Simulation summary

rev-vdW-DF2 gives gaseous Zr(C13H14)Br2 (C13H14 has SMILES CC(C)(c1ccc[cH-]1)c1ccc[cH-]1) (from the crystal with space group P21/m, 2 formula units per primitive cell) a dipole moment of 5.11 D, a lowest harmonic wavenumber of 26 cm-1, a mean Zr-Br bond length of 2.580 Å and a mean Zr-C bond length of 2.514 Å.
RPBE-D3//r2SCAN+rVV10 predicts that SiH3(NMe2) adsorbed on bare MgO(100) (coverage 0.71 per nm², intact) (remark: not checked against measurements) has an adsorption energy (negative if bound) of -1.14 eV.